DFT results

Q: What does r2SCAN+rVV10 give for CuRhF₅ (space group C2/c)?
A: The hole DOS mass m_dh is 12 mₑ, the effective density of states at the valence band edge at 300 K is 9.9e+20 per cm³ and the energy separation to the next valence band of the same spin is 0.01 eV.

Q: What does r2SCAN+rVV10 give for Cs₂Er₂US₆ (space group C2/m)?
A: The average volume per atom is 30.6 Å³/atom.

Task: estimate the r2SCAN+rVV10 result for ordered AgTe₀.₅S₀.₅ (space group Cm).
Answer: calculated electronic band gap 0.17 eV

Task: estimate the r2SCAN+rVV10 result for Rb₂TcBr₂Cl₄ (space group I4/mmm).
Answer: net spin moment 0.00 μB/atom